r2SCAN+rVV10 run on intermetallic IrCuAl2 (space group Fm-3m) finished: volume = 13.2 Å3/atom
DFT-PBEsol run on Al6P3SbAs2 (space group Cm) finished: heat of formation = -0.42 eV per atom